{"compound": "Ge2SiSn3", "space_group": "P3m1", "system": "N on the Si site (N_Si), 1 in 4", "method": "PBEsol", "remark": "doubtful: it includes the strain energy of another functional's geometry", "substitution energy [eV]": 1.01}
{"compound": "HgLiP", "space_group": "R3m", "system": "neutral Hg vacancy defect (Vac_Hg), under +3% of biaxial strain in the (111) plane, 24-atom cell, from the pure elements", "method": "PBE+D3(BJ)", "remark": "doubtful", "ΔE_f [eV]": 2.14}